| Formula | Symmetry | Case | Theory | Remark | Result |
|---|---|---|---|---|---|
| ordered Cd<sub>0.5</sub>Zn<sub>0.5</sub>O | P3m1 | - | r2SCAN | - | cell volume per atom 14.1 Å³ per atom |
| PbSO<sub>3</sub>(010) surface | P2<sub>1</sub>/m | 10.8-Å-thick slab | LDA | - | electron affinity 3.20 eV |
| CoCu<sub>2</sub>(111) surface | Fm-3m | 12.8-Å-thick slab | MEAM (force field) | doubtful: the cells may differ in a second way, such as a distortion that only some of them made, so their differences needn't come from the stated change | γ<sub>surf</sub> -0.11 J/m2 |
| Rb3AuGe4 | Pmmn | - | LDA | - | formation energy -0.31 eV/atom |
| ordered W<sub>0.5</sub>Mo<sub>0.5</sub>N | P3m1 | neutral point defect C<sub>i</sub>, 36-atom supercell, elemental reference states | r2SCAN | - | E<sub>form</sub> 0.60 eV |
| zinc-blende ZnSe(110) surface | F-43m | 8.0-Å-thick slab | r2SCAN | - | average nearest-neighbor distance ⟨d<sub>NN</sub>⟩ 2.400 Å; slab thickness d between the centres of the outermost atoms 6.379 Å; shortest interatomic distance 2.388 Å |
| Al2GaInO6 | R3 | - | PBEsol | - | computed bandgap 3.04 eV |
| ordered PbS<sub>0.5</sub>Se<sub>0.5</sub>(110) surface | P4mm | 12.3-Å-thick slab | r2SCAN | - | electron affinity 3.06 eV |